First-principles data

InCu2Mg3 (space group P4/mmm, no. 123), constrained to the Mg3Pd2In lattice by HSE => theoretical energy gap 0.0 eV
delafossite YCuO2 (space group R-3m) by GW (G₀W₀@r²SCAN) => theoretical energy gap 3.6 eV; vs observed: YCuO2 (phase not stated): optical gap 3.5 eV
InTl2ScCl6 (space group R3, no. 146) by HSE => theoretical energy gap 3.7 eV
MgCdZn4Se2Te4 (space group C222), +2.4% shear strain between [100] and [010] by DD-RSH-CAM => theoretical energy gap 2.4 eV
Ru2BaGeP (space group I4mm, no. 107) by GGA-PBEsol => theoretical energy gap 0.0 eV
half-Heusler CaLiP (space group F-43m, no. 216) by GW (G₀W₀@HSE06) => theoretical energy gap 3.2 eV
perovskite MgKF3 (space group Pm-3m, no. 221), sheared by +2.25% between the [001] and [110] axes by HSE => theoretical energy gap 9.4 eV
Ga2Hg2Se3Te (space group R3m, no. 160) by rVV10 => theoretical energy gap 0.0 eV
InSeO3F (space group P21/m, no. 11) by r²SCAN+D3(BJ)-ATM => theoretical energy gap 3.6 eV
Ba2Cu2HfS5 (space group C2/m) by HSE => theoretical energy gap 1.1 eV
Na2LiH2At (space group I4/mmm) by HISS => theoretical energy gap 4.3 eV
AuPS2 (space group Cm, no. 8) by DD-RSH-CAM+SOC => theoretical energy gap 1.0 eV